Computed values

Compound, Symmetry, Functional, Volume [Å³ per atom]
SnRh5Hf2, #55, r2SCAN, 15.8
IrSbAs, #14, r2SCAN, 20.0